DFT results

Within LC-ωPBE-D3(BJ)/SMD//B3LYP-D4, Si–C bond cleavage by aqueous OH⁻ in the low-k organosilicate cluster model Si(OH)₃-CH₃ (extra explicit waters: 3, etchant: 1 M, mechanism: associative) (remark: this method missed its lab check) is found to have a Gibbs energy barrier at 25 °C (largest rise from the reactants or any minimum reached first) of 142.1 kJ/mol and a log10 of the Eyring rate per bond in s⁻¹ (25 °C, 1 mol/L of etchant) of -12.1.

the aqueous oxidation of the Ge-Ge bond of GeHF2-GeH3 (a cluster model of germanium) by peracetic acid (3 further explicit waters, etchant at 1 mol/L, multistep oxidation) was studied in r2SCAN-D4/SMD//B3LYP-D4 (remark: this method missed its lab check; ωB97M-V's barriers for Ge and SiGe are far above those from measured etch rates), where its Gibbs energy barrier at 25 °C (largest rise from the reactants or any minimum reached first) equals 54.1 kJ/mol and its log10 of the Eyring rate per bond in s⁻¹ (25 °C, 1 mol/L of etchant) equals 3.3.

Within r2SCAN-D4/SMD//B3LYP-D4, the Si(SiH₃)₃-H + H₂SO₅ reaction (aqueous Si-H oxidation, cluster model of Si) (extra explicit H2O: 3, etchant: 1 M and preassociated, oxidation: single-step) (remark: this method missed its lab check; B3LYP-D4 and ωB97M-V disagree, so the saddle may be misplaced) is found to have a Gibbs energy barrier at 25 °C (largest rise from the reactants or any minimum reached first) of 75.8 kJ/mol and a log10 of the Eyring rate per bond in s⁻¹ (25 °C, 1 mol/L of preassociated etchant) of -0.5.

Within ωB97M-V/SMD//B3LYP-D4, the aqueous cleavage of the Ge-Sn bond of GeF3-SnH3 (a cluster model of GeSn) by water (3 further explicit waters, in pure water, associative path) (remark: this method missed its lab check) is found to have a Gibbs energy barrier at 25 °C (largest rise from the reactants or any minimum reached first) of 171.8 kJ/mol and a log10 of the Eyring rate per bond in s⁻¹ (25 °C, in pure water) of -17.3.

Within DLPNO-CCSD(T)/CBS//B3LYP-D4 plus ωB97M-V/SMD solvation, the aqueous cleavage of the Si-Si bond of SiH(OSiH3)(SiH3)-SiH3 (a cluster model of silicon's native oxide) by F⁻ (plus 3 explicit H2O, etchant conc. 1 M, proceeding associatively on a path other than the lowest found) (remark: this method missed its lab check; rough, as a constrained structure stands in for a saddle) is found to have a Gibbs energy barrier at 25 °C (largest rise from the reactants or any minimum reached first) of 83.3 kJ/mol.

the aqueous cleavage of the Si-O bond of Si(OH)2F-OSiH3 (a cluster model of SiO2) by NH3 (3 further explicit waters, etchant at 1 mol/L, associative path) was studied in LC-ωPBE-D3(BJ)/SMD//B3LYP-D4 (remark: this method missed its lab check), where its Gibbs energy barrier at 25 °C (largest rise from the reactants or any minimum reached first) equals 88.5 kJ/mol and its log10 of the Eyring rate per bond in s⁻¹ (25 °C, 1 mol/L of etchant) equals -2.7.

Within r2SCAN-D4/SMD//B3LYP-D4, the SiH₂(OSiH₃)–OSiH₃ + H2O reaction in aqueous solution (Si–O cleavage, cluster model of hydrogen silsesquioxane) (pure water, 3 explicit water molecules added, via the associative pathway) (remark: this method missed its lab check) is found to have a Gibbs energy barrier at 25 °C (largest rise from the reactants or any minimum reached first) of 62.3 kJ/mol and a log10 of the Eyring rate per bond in s⁻¹ (25 °C, in pure water) of 1.9.

Within r2SCAN-D4/SMD//B3LYP-D4, aqueous-phase Si–O bond scission in the SiO₂ cluster model Si(OH)₃-OSi(OH)₃ by HO₂⁻ without O–O cleavage in the anion (extra explicit waters: 3, etchant: 1 M, mechanism: associative) (remark: this method missed its lab check) is found to have a Gibbs energy barrier at 25 °C (largest rise from the reactants or any minimum reached first) of 59.2 kJ/mol and a log10 of the Eyring rate per bond in s⁻¹ (25 °C, 1 mol/L of etchant) of 2.4.

Within ωB97M-V/C-PCM//B3LYP-D4, Si–N bond cleavage in Si(NH₂)₃-NHCH₃ (a cluster model of SiCN) by HF together with H₃O⁺ in aqueous solution (3 additional explicit water molecules, 1 M preassociated etchant, associative pathway) (remark: this method missed its lab check; probably overstates the barrier, as another protonated group would leave first; ωB97M-V's Si-N barriers are far below those from measured etch rates) is found to have a Gibbs energy barrier at 25 °C (largest rise from the reactants or any minimum reached first) of 38.1 kJ/mol and a log10 of the Eyring rate per bond in s⁻¹ (25 °C, 1 mol/L of preassociated etchant) of 6.1.

Within ωB97M-V/C-PCM//B3LYP-D4, the aqueous cleavage of the Si-H bond of Si(OSiH3)2(SiH3)-H (a cluster model of silicon's native oxide) by water (pure water, 3 explicit water molecules added, via the associative pathway) (remark: this method missed its lab check) is found to have a Gibbs energy barrier at 25 °C (largest rise from the reactants or any minimum reached first) of 105.2 kJ/mol and a log10 of the Eyring rate per bond in s⁻¹ (25 °C, in pure water) of -5.6.

the reaction in which peracetic acid oxidizes the Ge–Si bond of the SiGe model cluster GeF₃–SiH₃ in water (1 M etchant, +3 explicit H2O, multi-step oxidation) was studied in PBE0-D3(BJ)/SMD//B3LYP-D4 (remark: this method missed its lab check; ωB97M-V's barriers for Ge and SiGe are far above those from measured etch rates), where its Gibbs energy barrier at 25 °C (largest rise from the reactants or any minimum reached first) equals 53.7 kJ/mol and its log10 of the Eyring rate per bond in s⁻¹ (25 °C, 1 mol/L of etchant) equals 3.4.

Within ωB97M-V/C-PCM//B3LYP-D4, the aqueous oxidation of the Si-Ge bond of SiH2(OH)-Ge(GeH3)3 (a cluster model of SiGe) by H2O2 (3 further explicit waters, etchant at 1 mol/L, multistep oxidation) (remark: this method missed its lab check; ωB97M-V's barriers for Ge and SiGe are far above those from measured etch rates) is found to have a Gibbs energy barrier at 25 °C (largest rise from the reactants or any minimum reached first) of 97.4 kJ/mol and a log10 of the Eyring rate per bond in s⁻¹ (25 °C, 1 mol/L of etchant) of -4.3.

In–O bond cleavage in In(OH)F(H₂O)-OIn(OH)₂(H₂O) (a cluster model of In₂O₃) by H₂O₂ in aqueous solution with the reagent's O–O bond left intact (3 additional explicit water molecules, 1 M etchant, alternative to the lowest pathway found, incoming group binds to the metal first) was studied in ωB97M-V/SMD//B3LYP-D4 (remark: this method missed its lab check; the metal has fewer neighbors than in many solids, so may react far more easily than its film; the metal may hold too few waters; ωB97M-V's barriers on metals are below measured ones; forms with a further bridge, which can be much lower, were left out), where its Gibbs energy barrier at 25 °C (largest rise from the reactants or any minimum reached first) equals 56.4 kJ/mol.

the attack of water that breaks the Si–Si bond of the SiGe cluster model SiH₂(OH)-Si(GeH₃)₃ in the aqueous phase (3 additional explicit water molecules, pure water, direct pathway without an adduct) was studied in ωB97M-V/C-PCM//B3LYP-D4 (remark: this method missed its lab check), where its Gibbs energy barrier at 25 °C (largest rise from the reactants or any minimum reached first) equals 93.6 kJ/mol and its log10 of the Eyring rate per bond in s⁻¹ (25 °C, in pure water) equals -3.6.

the breaking of the Si–F bond in Si(OH)₂F-F by aqueous OH⁻ (extra explicit waters: 3, etchant: 1 M, mechanism: associative) was studied in r2SCAN-D4/SMD//B3LYP-D4 (remark: this method missed its lab check), where its Gibbs energy barrier at 25 °C (largest rise from the reactants or any minimum reached first) equals 49.3 kJ/mol and its log10 of the Eyring rate per bond in s⁻¹ (25 °C, 1 mol/L of etchant) equals 4.2.

Within LC-ωPBE-D3(BJ)/SMD//B3LYP-D4, Si–O bond cleavage in Si(OSiH₃)₂F-OSiH₃ (a cluster model of SiO₂) by HF together with H₃O⁺ in aqueous solution (3 additional explicit water molecules, 1 M preassociated etchant, associative pathway) (remark: this method missed its lab check) is found to have a Gibbs energy barrier at 25 °C (largest rise from the reactants or any minimum reached first) of 68.9 kJ/mol and a log10 of the Eyring rate per bond in s⁻¹ (25 °C, 1 mol/L of preassociated etchant) of 0.7.